Calculated properties

| compound | space group | case | method | result |
|---|---|---|---|---|
| zinc-blende cadmium(II) telluride | - | interstitial Au | DD-RSH-CAM | shortest Au–Te bond length, q = +1 2.77 Å |
| Mg3CdTe4 | P-43m | Au on Cd's site, an ordered alloy | r2SCAN+rVV10 | shortest Au–Te bond length, q = 0 2.74 Å; off-centre displacement of the Au atom at charge 0 0.07 Å |